DFT-r2SCAN predicts that rhombohedral HfZr2NbZn8 (space group R3m) has a Zn 3d PDOS per atom integrated over occupied states of 9.9 and a normalized first moment of the occupied Zn 3d projected density of states about E_F of -7.40 eV.
DFT-r2SCAN gives triclinic Sr7V4Te12O41 (space group P-1) a V 3d PDOS per atom integrated over occupied states of 3.0, an occupied V 3d band center relative to the valence band maximum of -3.19 eV, a Te 5s PDOS per atom integrated over occupied states of 1.4, an occupied Te 5s band center relative to the valence band maximum of -7.93 eV, a Te 5p PDOS per atom integrated over occupied states of 1.9 and an occupied Te 5p band center relative to the valence band maximum of -4.08 eV.
DFT-r2SCAN predicts that RhPt3Zn4 (space group P4/mmm) has a Rh 4d PDOS per atom integrated over occupied states of 8.8, a normalized first moment of the occupied Rh 4d projected density of states about E_F of -2.39 eV, a Pt 5d PDOS per atom integrated over occupied states of 9.3, a normalized first moment of the occupied Pt 5d projected density of states about E_F of -3.66 eV, a Zn 3d PDOS per atom integrated over occupied states of 10 and a normalized first moment of the occupied Zn 3d projected density of states about E_F of -7.48 eV.
DFT-r2SCAN predicts that monoclinic AuScS2 (space group C2/c) has an Au 5d PDOS per atom integrated over occupied states of 9.6, an occupied Au 5d band center relative to the valence band maximum of -2.84 eV, a Sc 3d PDOS per atom integrated over occupied states of 1.6, a S 3p PDOS per atom integrated over occupied states of 4.8 and an occupied S 3p band center relative to the valence band maximum of -2.96 eV.
DFT-r2SCAN predicts that orthorhombic ScCoB4 (space group Pbam) has a Sc 3d PDOS per atom integrated over occupied states of 1.8, a normalized first moment of the occupied Sc 3d projected density of states about E_F of -3.78 eV, a Co 3d PDOS per atom integrated over occupied states of 7.7, a normalized first moment of the occupied Co 3d projected density of states about E_F of -2.61 eV, a B 2p PDOS per atom integrated over occupied states of 2.6 and a normalized first moment of the occupied B 2p projected density of states about E_F of -5.14 eV.
DFT-r2SCAN gives orthorhombic La2Ni3P (space group Fmmm) a P 3p PDOS per atom integrated over occupied states of 3.8 and a normalized first moment of the occupied P 3p projected density of states about E_F of -3.70 eV.
DFT-r2SCAN gives rhombohedral Hf2ZrTaCo8 (space group R3m) a Hf 5d PDOS per atom integrated over occupied states of 3.2, a normalized first moment of the occupied Hf 5d projected density of states about E_F of -2.83 eV, a Zr 4d PDOS per atom integrated over occupied states of 3.2, a normalized first moment of the occupied Zr 4d projected density of states about E_F of -2.76 eV, a Ta 5d PDOS per atom integrated over occupied states of 4.1 and a normalized first moment of the occupied Ta 5d projected density of states about E_F of -2.63 eV.
DFT-r2SCAN gives Ba3YbTa2O9 (space group P-3m1) a Ta 5d PDOS per atom integrated over occupied states of 2.4, a normalized first moment of the occupied Ta 5d projected density of states about E_F of -6.95 eV, an O 2p PDOS per atom integrated over occupied states of 5.0 and a normalized first moment of the occupied O 2p projected density of states about E_F of -5.63 eV.
r²SCAN+rVV10 gives NaY(IO3)4 (space group Cc) an Y 4d PDOS per atom integrated over occupied states of 1.1, an occupied Y 4d band center relative to the valence band maximum of -3.39 eV, an I 5p PDOS per atom integrated over occupied states of 2.2, an occupied I 5p band center relative to the valence band maximum of -5.08 eV, an O 2p PDOS per atom integrated over occupied states of 4.9 and an occupied O 2p band center relative to the valence band maximum of -2.32 eV.
DFT-r2SCAN gives orthorhombic MgRh2Al3 (space group Cmcm) a Rh 4d PDOS per atom integrated over occupied states of 8.6, a normalized first moment of the occupied Rh 4d projected density of states about E_F of -3.30 eV, an Al 3p PDOS per atom integrated over occupied states of 2.1 and a normalized first moment of the occupied Al 3p projected density of states about E_F of -3.71 eV.
r²SCAN+rVV10 gives tetragonal Cs2CuI2Cl4 (space group I4/mmm) a Cl 3p PDOS per atom integrated over occupied states of 5.6 and an occupied Cl 3p band center relative to the valence band maximum of -2.19 eV.
DFT-r2SCAN predicts that tetragonal PaC2 (space group I4/mmm) has a Pa 6d PDOS per atom integrated over occupied states of 2.5, a normalized first moment of the occupied Pa 6d projected density of states about E_F of -4.18 eV, a Pa 5f PDOS per atom integrated over occupied states of 1.6, a normalized first moment of the occupied Pa 5f projected density of states about E_F of -1.54 eV, a C 2p PDOS per atom integrated over occupied states of 2.9 and a normalized first moment of the occupied C 2p projected density of states about E_F of -4.31 eV.